Calculated properties

Within PET-OMAD-S (machine-learned potential), Au2PSe in R-3m is found to have an average volume per atom of 18 Å³ per atom.
Within PBEsol, CrRb3O8 in I-42m is found to have an average volume per atom of 16 Å³ per atom.